r²SCAN+U+rVV10 gives a (0001)-oriented Ni$_2$GeTc$_2$TeO$_{14}$ surface (P$\bar{3}$1c) a depth of the valence band maximum below the vacuum level in semilocal DFT of 9.04 eV and a CBM depth below vacuum (semi-local functional) of 5.69 eV.
r²SCAN+rVV10 gives a (001)-oriented WBS$_4$ surface (P2$_1$) (atoms: as cut, against: water) a depth of the valence band maximum below the vacuum level in semilocal DFT of 5.76 eV and a CBM depth below vacuum (semi-local functional) of 3.69 eV.
r²SCAN+rVV10 predicts that a (010)-oriented Li$_2$CdSiSe$_4$ surface (Pmn2$_1$) (against: water) has a depth of the valence band maximum below the vacuum level in semilocal DFT of 5.91 eV and a CBM depth below vacuum (semi-local functional) of 3.44 eV.
r²SCAN+U+rVV10 gives the (010) surface of Ni3(Se2O7)(SeO4)2 (Cmcm) a depth of the valence band maximum below the vacuum level in semilocal DFT of 9.02 eV and a CBM depth below vacuum (semi-local functional) of 6.07 eV.
r²SCAN+rVV10 gives a (001)-oriented Li$_2$(NH$_3$)$_2$Te surface (C2/m) a depth of the valence band maximum below the vacuum level in semilocal DFT of 2.93 eV and a CBM depth below vacuum (semi-local functional) of 0.30 eV.
r²SCAN+rVV10 gives a (001)-oriented NbTcO$_6$ surface (P$\bar{4}$2$_1$m) (remark: the crystal distorts in a learned potential) a depth of the valence band maximum below the vacuum level in semilocal DFT of 7.89 eV and a CBM depth below vacuum (semi-local functional) of 6.29 eV.
r²SCAN+rVV10 gives a (010)-oriented In$_5$O$_5$(OH)Cl$_4$ surface (Cmc2$_1$) a depth of the valence band maximum below the vacuum level in semilocal DFT of 8.02 eV and a CBM depth below vacuum (semi-local functional) of 5.52 eV.
r²SCAN+rVV10 gives the (010) surface of BaTiN2 (Pbca) a depth of the valence band maximum below the vacuum level in semilocal DFT of 1.89 eV and a CBM depth below vacuum (semi-local functional) of 0.01 eV.
r²SCAN+rVV10 predicts that the (010) surface of Rb2LiGaAs2 (Ibam) has a depth of the valence band maximum below the vacuum level in semilocal DFT of 1.69 eV and a CBM depth below vacuum (semi-local functional) of 0.19 eV.
r2SCAN gives a (11$\bar{2}$)-oriented Lu$_2$ScAlO$_6$ surface (P2$_1$/c) (against: InP) a depth of the valence band maximum below the vacuum level in semilocal DFT of 7.09 eV and a CBM depth below vacuum (semi-local functional) of 1.81 eV.
r²SCAN+rVV10 gives a (001)-oriented V$_2$Mo$_2$O$_{11}$ surface (C2/m) a depth of the valence band maximum below the vacuum level in semilocal DFT of 8.21 eV and a CBM depth below vacuum (semi-local functional) of 7.26 eV.
r²SCAN+rVV10 predicts that a (001)-oriented Ga$_4$O$_5$F$_2$ surface (C2/m) has a depth of the valence band maximum below the vacuum level in semilocal DFT of 10.29 eV and a CBM depth below vacuum (semi-local functional) of 7.10 eV.
r²SCAN+rVV10 gives a (001)-oriented Hg$_2$Zn$_5$Al$_2$Se$_6$S$_4$ surface (P$\bar{4}$m2) a depth of the valence band maximum below the vacuum level in semilocal DFT of 6.90 eV and a CBM depth below vacuum (semi-local functional) of 6.01 eV.
r²SCAN+U predicts that a (11$\bar{2}$0)-oriented Ca$_3$MoO$_6$ surface (R3) (against: GaAs) (remark: a learned potential puts a cut that couldn't be used 0.14 J/m² lower) has a depth of the valence band maximum below the vacuum level in semilocal DFT of 6.53 eV and a CBM depth below vacuum (semi-local functional) of 3.41 eV.
r2SCAN gives the (001) surface of Mg3HfBe2B26 (P-1) (remark: the crystal distorts in a learned potential) a depth of the valence band maximum below the vacuum level in semilocal DFT of 4.19 eV and a CBM depth below vacuum (semi-local functional) of 3.35 eV.
r²SCAN+rVV10 gives the (100) surface of HgOS (P21) (remark: a learned potential puts a cut that couldn't be used 0.21 J/m² lower; the crystal distorts in a learned potential) a depth of the valence band maximum below the vacuum level in semilocal DFT of 6.52 eV and a CBM depth below vacuum (semi-local functional) of 5.25 eV.